F occupying an interstitial site under the Si-terminated (021) face of C49-TiSi2, axes a < c < b, 1.2 F atoms/nm², most stable site 2.37 to 4.73 Å deep
functional: rev-vdW-DF2
remark: this method missed its lab check on pure metals; the real surface would probably be partly covered by its own adatoms; metastable, as a structure with a displaced host atom lies lower
absorption energy E_abs of F referenced to HF(g) − 1/2 H2(g) (negative when exothermic): 2.66 eV
E_rel with respect to F_ads: 3.95 eV

carbon interstitial in the subsurface region of Mo(100), 1.3 C atoms/nm², most stable site 2.15 to 4.3 Å deep
functional: rev-vdW-DF2
remark: this method missed its lab check on pure metals
absorption energy (C referenced to gas-phase CH4 − 2 H2, negative = exothermic): 2.06 eV
E_rel with respect to C_ads: 2.32 eV

C at a subsurface interstitial site of Al-terminated Al3Ta(110), 1.4 C atoms/nm², most stable site up to 2.15 Å deep
functional: rev-vdW-DF2
remark: this method missed its lab check on pure metals
absorption energy (C referenced to gas-phase CH4 − 2 H2, negative = exothermic): 1.91 eV
E_rel with respect to C_ads: -0.74 eV

P in a subsurface interstitial site of stepped Ru(10-15), 1.0 P atoms/nm², most stable site 2.15 to 4.3 Å deep
functional: BEEF-vdW on rescaled rev-vdW-DF2 geometries
remark: the same calculation in rev-vdW-DF2 missed its lab check on pure metals; metastable, as a structure with a displaced host atom lies over 1 eV lower
incorporation energy of P with μ_P = E(PH3) − 3/2 E(H2) (gas-phase molecules, negative when exothermic): 3.02 eV
E_rel with respect to P_ads: 5.76 eV